| Crystal | Method | Remark | Result |
|---|---|---|---|
| gas-phase dissociation LaH(NHMe)2 → La(NHMe)2 + H | r2SCAN-D4//ωB97X-D3(BJ) | not checked against measurements | bond dissociation energy at 0 K 2.82 eV |
| MoOBr3 adsorbed on Mo/N-terminated β-Mo2N(001) | r2SCAN+rVV10//rev-vdW-DF2 | the same calculation in rev-vdW-DF2 missed its lab check | adsorption energy (negative if bound) -6.10 eV; formation energy (against Mo(s), HBr(g), H2O(g) and H2(g)) -6.87 eV |